Crystal; Symmetry; Method; Remark; Energy of mixing ΔE_mix (reference states: Hg4Zn2Se3Te3 and Hg4Zn2Se3S3, both in space group P3m1) [meV per atom]
Hg8Zn4Se6TeS5; Cm; HSE06; doubtful: it includes the strain energy of another functional's geometry; 6.906